First-principles data

Within RPBE//r2SCAN+rVV10, the reaction O-H* + Si(OEt)4 + H2O → O-Si(OEt)3* + EtOH + H2O (first ligand exchange) on α-cristobalite SiO2(101) with 4.9 single silanols per nm² (1.63 nm² cell) (remark: not checked against measurements) is found to have a binding energy of both co-adsorbed molecules before reaction, negative if bound of -0.20 eV, a ΔE_rxn (separated reactants → separated products) of -0.13 eV, an overall reaction energy at the most favourable site found (isolated reactants → isolated products) of -0.07 eV, a ΔE_rxn from separated reactants to products still adsorbed on the surface of -0.46 eV and an energy of desorption of both gaseous products of 0.32 eV.